Computed values

Calculations on Ca_Rb in CsRbOsO₄ [I4̄] (1 out of 4) with DFT (LDA) yield a net spin magnetisation per cell of 0.914 Bohr magnetons and a maximum site-projected spin moment of 0.128 Bohr magnetons.

Calculations on Sc substituting for Mg in MgMoN2 [P63/mmc] (12.5% Sc) with DFT-r2SCAN (remark: doubtful: the moment doesn't fit the electron count, so bands are partly filled on this k-mesh) yield a net spin magnetisation per cell of 0.876 Bohr magnetons and a maximum site-projected spin moment of 0.092 Bohr magnetons.

Calculations on Co_Tl in Na₂YTlBr₆ [R3] (1 out of 4) with optB88-vdW yield a net spin magnetisation per cell of 2.003 Bohr magnetons and a maximum site-projected spin moment of 1.877 Bohr magnetons.

With r2SCAN+D3(BJ), we obtain for a neutral P vacancy (site 2 of 7) in Ga4B3P7 [Cm] (42-atom cell) a net spin magnetisation per cell of 1 Bohr magnetons and a maximum site-projected spin moment of 0.243 Bohr magnetons.